Computed values

Calculations on the band of the bend of CH bonded to two C and Hf (mixed with the C-C stretch of CH bonded to two C and Hf; the 3rd highest in wavenumber of 6 such; 2 modes per cell) at the reacting site after the step O-Hf(C5H5)(NMe2)2* → O-HfH(C5H5)(NMe2)* + MeN=CH2 (earlier: HfCp(NMe2)3 binds at O-H and loses NMe2 as HNMe2) on α-cristobalite SiO2(101) with 4.9 single silanols per nm² (1.6 nm² cell) with r2SCAN+rVV10 (remark: the product may have lower forms) yield a contribution of the assigned motion to the band of 75 %.